formula & system & functional & remark & result \\
\hline
(101)-oriented alpha-cristobalite SiO$_2$ with 4.9 Q3 Si-OH surface sites per nm² & band of the rock of CH3 bonded to Si (mixed with the antisymmetric Si-C stretch of CH3 bonded to Si; the 2nd highest in wavenumber of 3 such; 2 modes per cell) at the reacting site after the step O-H* + SiMe3(NMe2) → O-SiMe3* + HNMe2, 1.6 nm² surface cell & PBEsol & not checked against measurements; the product may have lower forms; rough, from few k-points & sum of the two in-plane components of the infrared intensity per cell 110 km/mol \\
β-Si$_3$N$_4$(0001) with 6.0 NH$_2$/nm² and 6.0 NH/nm² & band of the antisymmetric N-H stretch of NH2 bonded to Hf and Si (one mode per cell) at the reacting site after the step N-Hf(NH2)(NMe2)2* + NH3 → N-Hf(NH2)2(NMe2)* + HNMe2 (earlier: Hf(NMe2)4 binds at N-H and loses NMe2 as HNMe2, then NH3 replaces the grafted group's NMe2 with NH2, releasing HNMe2), 1.5 nm² surface cell & PBEsol & not checked against measurements; another conformer than in r2SCAN+rVV10; the product may have lower forms & integrated IR absorption intensity per cell, polarised along the surface normal 0.5 km/mol \\
clean Mo(110) & band of the antisymmetric C-H stretch of CH3 bonded to Mo and Si (2 modes per cell) at the reacting site after the step SiMe3(NMe2) → SiMe3* + NMe2*, 1.1 nm² surface cell & PBEsol & not checked against measurements; the product may have lower forms & integrated IR absorption intensity per cell, polarised along the surface normal 0.0 km/mol \\
clean Rh(111) & band of the rock of CH3 bonded to In (the highest in wavenumber of 3 such; one mode per cell) at the reacting site after the step InMe3 → InMe2* + Me*, 1.0 nm² surface cell & rev-vdW-DF2 & not checked against measurements; the product may have lower forms & integrated IR absorption intensity per cell, polarised along the surface normal 28 km/mol \\
surface-hydroxylated α-Al$_2$O$_3$(0001) with bridge-bonded OH at an areal density of 15.3 nm⁻² & band of the skeletal bend at CH bonded to two C (the 3rd highest in wavenumber of 4 such; one mode per cell) at the reacting site after the step O-H* + SiPh(OMe)3 → O-SiPh(OMe)2* + MeOH, 1.4 nm² surface cell & PBEsol & not checked against measurements; the product may have lower forms; rough, from few k-points & sum of the two in-plane components of the infrared intensity per cell 4.8 km/mol \\
clean Ru(0001) & band of the rock of CH3 bonded to N (mixed with the antisymmetric N-C stretch of CH3 bonded to N; the 3rd highest in wavenumber of 3 such; 2 modes per cell) at the reacting site after the step SiMe3* → SiMe2* + Me* (earlier: SiMe3(NMe2) dissociates at its bond to NMe2), 1.0 nm² surface cell & PBEsol & not checked against measurements; the product may have lower forms & integrated IR absorption intensity per cell, polarised along the surface normal 0.0 km/mol \\
adsorbate-free hexagonal La$_2$O$_3$(0001) & band of the Hf-O stretch of O bonded to Hf and three La (mixed with the La-O stretch of O bonded to Hf and three La; Hf-O stretch of O bonded to Hf and two La; one mode per cell) at the reacting site after the step HfCl4 → HfCl3* + Cl*, 1.2 nm² surface cell & PBEsol & not checked against measurements; other bonds also changed, which the equation doesn't show; the product may have lower forms & integrated IR absorption intensity per cell, polarised along the surface normal 25 km/mol \\
otherwise Cl-covered Si(001)-2×1 & band of the Si-Si stretch of SiH bonded to two Cl and Si (mixed with the motion of the slab's own bonds; symmetric Si-Cl stretch of Cl bonded to Si; one mode per cell) at the reacting site after the step SiHCl3(g) → SiHCl2* + Cl* (at the two atoms of one dimer (bare Si and bare Si)), 2.4 nm² cell & rev-vdW-DF2 & not checked against measurements; the product may have lower forms; less sure, as it couples to atoms that were held & integrated IR absorption intensity per cell, polarised along the surface normal 1.9 km/mol \\
amorphous InGaZnO4 with 6.9 OH per nm² & band of the umbrella of CH3 bonded to Al (2 modes per cell) at the reacting site after the step O-H* + AlMe3 → O-AlMe2* + CH4, 1.2 nm² cell & r2SCAN+rVV10 & not checked against measurements; one small patch, and a learned potential made the glass; the product may have lower forms & integrated IR absorption intensity per cell, polarised along the surface normal 12 km/mol \\
clean germanium (100) surface with p(2×2) dimer buckling & band of the C-H stretch of CH3 bonded to N (the higher in wavenumber of 2 such; one mode per cell) at the reacting site after the step Hf(NEtMe)4 → Hf(NEtMe)3* + NEtMe*, 1.3 nm² surface cell & rev-vdW-DF2 & not checked against measurements; the product may have lower forms & integrated IR absorption intensity per cell, polarised along the surface normal 2.9 km/mol \\